First-principles data

formula; system; functional; dNN(Sb–Zn) at q = 0 [angstrom]; displacement of Sb from the lattice site in charge state 0 [angstrom]; dNN(Sb–Zn) at q = -1 [angstrom]; displacement of Sb from the lattice site in charge state -1 [angstrom]
zinc-blende ZnS; Sb_S center; HSE06; 2.50; 0.05; 2.45; 0.01